{"compound": "subsurface Cl interstitial in Si/Ti-terminated C54-TiSi2(131)", "system": "lattice labelled with a < b < c, θ = 1.4 Cl atoms nm⁻², preferred site 2.15–4.3 Å deep", "method": "rev-vdW-DF2", "remark": "a host atom moved far off its site; metastable, as a structure with a displaced host atom lies over 1 eV lower", "height of the chlorine atom over the uppermost atoms of the pristine surface [Å]": -3.53, "shortest d(Cl–Ti) [Å]": 2.27, "shortest d(Cl–Si) [Å]": 2.34, "Bader charge on Cl [e]": -0.88}
{"compound": "Cl adatom on Ru(10-10)", "system": "1.4 × 10¹⁴ Cl atoms/cm², lowest-energy position", "method": "rev-vdW-DF2", "height of the chlorine atom over the uppermost atoms of the pristine surface [Å]": 2.03, "shortest d(Cl–Ru) [Å]": 2.38, "Bader charge on Cl [e]": -0.42}